First-principles data

Calculations on zinc cadmium lead oxide (Zn2CdPbO4) in P4mm, tetragonal with rev-vdW-DF2 yield a D_calc of 6.959 g cm⁻³, an average nearest-neighbor distance of 2.111 angstrom, a cell parameter a of 4.015 angstrom and an average distance from the Zn site to its 4 nearest neighbors of 2.060 angstrom.
With MS2, we obtain for silver (Ag) in C2/m, monoclinic (-1.2% biaxial strain in the (001) plane) a DOS near E_F (about ±0.2 eV) of 0.270 states/eV per atom and a Fermi velocity averaged over the Fermi surface of 14.03 10⁵ m/s.